[r2SCAN] V10Ge3Si3 (Fmm2): area-weighted mean surface energy from the Wulff construction = 2.276 J m⁻², percentage of total facet area from the dominant form in the equilibrium morphology = 30 %, equilibrium crystal shape (ECS) flatness = 1.13, Wulff shape elongation = 1, sphericity of the Wulff shape = 0.97, formation energy E_f of 5 nm NPs = -0.304 eV/atom
[r2SCAN] Nb₂Te (C2/m): area-weighted mean surface energy from the Wulff construction = 0.696 J m⁻², percentage of total facet area from the dominant form in the equilibrium morphology = 49 %, equilibrium crystal shape (ECS) flatness = 1.84, Wulff shape elongation = 1.45, sphericity of the Wulff shape = 0.80, formation energy E_f of 5 nm NPs = -0.190 eV/atom
[r2SCAN+rVV10] La₅Te₄I (I4/m): area-weighted mean surface energy from the Wulff construction = 0.63 J m⁻², equilibrium crystal shape (ECS) flatness = 1, Wulff shape elongation = 1.01, sphericity of the Wulff shape = 0.86, formation energy E_f of 5 nm NPs = -1.522 eV/atom
[r2SCAN] BYF (C2/m): area-weighted mean surface energy from the Wulff construction = 0.633 J m⁻², percentage of total facet area from the dominant form in the equilibrium morphology = 27 %, equilibrium crystal shape (ECS) flatness = 1.07, Wulff shape elongation = 1.03, sphericity of the Wulff shape = 0.91, formation energy E_f of 5 nm NPs = -4.360 eV/atom
[r2SCAN] MnFeCo2 (P4/mmm), face: (0 0 1): area-weighted mean surface energy from the Wulff construction = 2.67 J m⁻², equilibrium crystal shape (ECS) flatness = 1, Wulff shape elongation = 1.02, sphericity of the Wulff shape = 0.98, formation energy E_f of 5 nm NPs = 0.032 eV/atom, area fraction of {001} facets in the Wulff shape = 5 %
[r2SCAN+rVV10] Mn5Si3-type Y₅Si₃: area-weighted mean surface energy from the Wulff construction = 1.47 J m⁻², percentage of total facet area from the dominant form in the equilibrium morphology = 24 %, equilibrium crystal shape (ECS) flatness = 1.22, Wulff shape elongation = 1, sphericity of the Wulff shape = 0.97, formation energy E_f of 5 nm NPs = -0.524 eV/atom
[r2SCAN] ZnIn2SnO6 (Ibca): area-weighted mean surface energy from the Wulff construction = 1.01 J m⁻², percentage of total facet area from the dominant form in the equilibrium morphology = 100 %, equilibrium crystal shape (ECS) flatness = 1, Wulff shape elongation = 1, sphericity of the Wulff shape = 0.846, formation energy E_f of 5 nm NPs = -1.672 eV/atom
[r2SCAN] MoTiN₂ (P6₃/mmc): area-weighted mean surface energy from the Wulff construction = 1.176 J m⁻², percentage of total facet area from the dominant form in the equilibrium morphology = 35 %, equilibrium crystal shape (ECS) flatness = 1, Wulff shape elongation = 1.18, sphericity of the Wulff shape = 0.95, formation energy E_f of 5 nm NPs = -0.951 eV/atom
[r2SCAN] Ta6MoFe (Pm-3): area-weighted mean surface energy from the Wulff construction = 2.716 J m⁻², equilibrium crystal shape (ECS) flatness = 1, Wulff shape elongation = 1, sphericity of the Wulff shape = 0.98, formation energy E_f of 5 nm NPs = 0.374 eV/atom
[r2SCAN] CoMn (Pm3̄m): area-weighted mean surface energy from the Wulff construction = 2.395 J m⁻², equilibrium crystal shape (ECS) flatness = 1, Wulff shape elongation = 1, sphericity of the Wulff shape = 0.97, formation energy E_f of 5 nm NPs = 0.093 eV/atom
[r2SCAN] Co₃Mn₂Si (P3̄m1): area-weighted mean surface energy from the Wulff construction = 2.496 J m⁻², equilibrium crystal shape (ECS) flatness = 1.02, Wulff shape elongation = 1, sphericity of the Wulff shape = 0.96, formation energy E_f of 5 nm NPs = -0.150 eV/atom
[r2SCAN+rVV10] Zn₃MgCa₂ (R3̄m): area-weighted mean surface energy from the Wulff construction = 0.906 J m⁻², equilibrium crystal shape (ECS) flatness = 1, Wulff shape elongation = 1.12, sphericity of the Wulff shape = 0.98, formation energy E_f of 5 nm NPs = -0.064 eV/atom
[PBEsol] full-Heusler VMn₂Ge: area-weighted mean surface energy from the Wulff construction = 2.51 J m⁻², equilibrium crystal shape (ECS) flatness = 1, Wulff shape elongation = 1, sphericity of the Wulff shape = 0.95, formation energy E_f of 5 nm NPs = -0.078 eV/atom
[r2SCAN] Ti₃ScN₄ (R3̄m): area-weighted mean surface energy from the Wulff construction = 1.47 J m⁻², percentage of total facet area from the dominant form in the equilibrium morphology = 100 %, equilibrium crystal shape (ECS) flatness = 1, Wulff shape elongation = 1, sphericity of the Wulff shape = 0.81, formation energy E_f of 5 nm NPs = -1.866 eV/atom
[PBEsol] SbTeSe₄ (P2/m): area-weighted mean surface energy from the Wulff construction = 0.158 J m⁻², percentage of total facet area from the dominant form in the equilibrium morphology = 65 %, equilibrium crystal shape (ECS) flatness = 3.77, Wulff shape elongation = 1.07, sphericity of the Wulff shape = 0.68, formation energy E_f of 5 nm NPs = -0.043 eV/atom
[PBEsol] ZnIrZr (Cmcm): area-weighted mean surface energy from the Wulff construction = 1.93 J m⁻², percentage of total facet area from the dominant form in the equilibrium morphology = 29 %, equilibrium crystal shape (ECS) flatness = 1.131, Wulff shape elongation = 1.09, sphericity of the Wulff shape = 0.94, formation energy E_f of 5 nm NPs = -0.460 eV/atom